First-principles data

TASK run on V_O near the HfO2/GaN(0001) interface, GaN(0001)/a-HfO2, Ga face, interface 1, 3.3 Å into a-HfO2, site coordinated by 4 Hf (remark: one site in one model; one charge is only metastable; the glass itself may hold the carrier; not converged with the cell's size; the same calculation in HSE06 missed its lab check) finished: E(0/-1) − E_V, with E_V of GaN = 3.77 eV
HSE06 run on interstitial hydrogen near the interfaces of Si3N4 with the two polar faces of GaN, z = 2.5 Å into the GaN from interface 2, GaN N face (000-1) against Si3N4, coordination 1 N (q = +1) and 2 Ga (q = -1) (remark: one site in one model; a metastable level; the H stays a proton, with its electrons on the stack's own atoms; this method missed its lab check) finished: E(0/-1) − E_V, with E_V of GaN = 2.80 eV, energy from the 0/-1 defect transition level up to the GaN CBM = 0.41 eV, 0/-1 trap level above the valence band edge of amorphous Si3N4 = 2.53 eV, separation between the amorphous Si3N4 conduction-band edge and the 0/-1 trap level, E_C − E_t = 1.91 eV
HSE06 run on Ga vacancy near the GaN(0001)/Al2SiO5 interface, 0.8 Å deep in GaN from interface 1, the Ga-polar (0001) face of GaN in contact with Al2SiO5, coordinated by 3 N and 1 O (remark: one site in one model; this method missed its lab check) finished: E(+1/-1) − E_V, with E_V of GaN = 1.36 eV, energy from the +1/-1 defect transition level up to the GaN CBM = 1.85 eV, +1/-1 trap level above the valence band edge of amorphous Al2SiO5 = 2.14 eV, separation between the amorphous Al2SiO5 conduction-band edge and the +1/-1 trap level, E_C − E_t = 3.57 eV, E(-1/-2) − E_V, with E_V of GaN = 1.88 eV, energy from the -1/-2 defect transition level up to the GaN CBM = 1.34 eV
TASK run on a Ga vacancy with added 2 H near the interface of SiO2 on the polar faces of GaN, 3.3 Å into the GaN from interface 1, the Ga face, (0001), of GaN against SiO2 (remark: one site in one model; one charge is only metastable; a broken-symmetry spin state; the same calculation in HSE06 missed its lab check) finished: E(+1/0) − E_V, with E_V of GaN = -0.15 eV